DFT results

DyThNi3P3O (space group P4/nmm) was studied in r2SCAN, where its shear modulus equals 88 GPa and its Young's modulus equals 225 GPa.

Within r2SCAN, Al7Ga4Ca3 (space group C2/m) is found to have a formation energy of -0.3 eV per atom.

Within r2SCAN, the (10-10) surface of AlHf6N4 (space group P63/mmc) is found to have a work function of 3.9 eV.

Within HSE06, Bi4CoRh3Te4 (space group R3) is found to have a calculated least direct gap of 0.59 eV.

Within r2SCAN, the (1 0 0) face of GaMg6O8 (space group Fm-3m) is found to have a surface energy of 1.0 J/m².

Al2TeO6 (space group P-31m) was studied in r2SCAN, where its bulk modulus equals 249 GPa.

Within r2SCAN, FePaC2 (space group P4/nmm) is found to have a bulk modulus of 220 GPa.

Within optB86b-vdW, Y2Te3 (diyttrium tritelluride) (space group P4_2/mmc) is found to have a formation energy of -1.4 eV per atom.

Within HSE06, RbTiF5 (space group Imma) is found to have a calculated band gap of 6.2 eV.

The (1 0 0) face of AlAgSi2As4 (space group I-4) was studied in r2SCAN, where its ionization potential equals 5.0 eV.

Within r2SCAN, MoNbN (space group P4/nmm) is found to have a formation energy of -0.9 eV per atom.

AgBa8P5 (space group P2_1/m) was studied in r2SCAN+rVV10, where its lattice thermal conductivity along a at 300 K by the Boltzmann equation in r2SCAN equals 0.53 W/(m K), its lattice thermal conductivity along b at 300 K by the Boltzmann equation in r2SCAN equals 0.95 W/(m K), its lattice thermal conductivity along c at 300 K by the Boltzmann equation in r2SCAN equals 0.61 W/(m K), its free path beyond which half of the heat is carried at 300 K by the Boltzmann equation in r2SCAN equals 11.6 nm, its mean lattice thermal conductivity with one isotope of each element at 300 K by the Boltzmann equation in r2SCAN equals 0.70 W/(m K) and its share of the heat-carrying phonons' scattering that is by four-phonon collisions at 300 K by the Boltzmann equation in r2SCAN equals 10.0 %.